Computed values

PBEsol run on TiTaGeSi3 (space group #5) finished: V/N = 14.5 Å³ per atom
SevenNet-l3i5 (machine-learned potential) run on SrMgO2 (space group #62) finished: V/N = 13.7 Å³ per atom
PET-OMAD-S (machine-learned potential) run on ordered GaAlSe1.5S1.5 (space group #8) finished: V/N = 20.3 Å³ per atom
PET-MAD-S 1.6 (machine-learned potential) run on LaThW2B8 (space group #38) finished: V/N = 11.3 Å³ per atom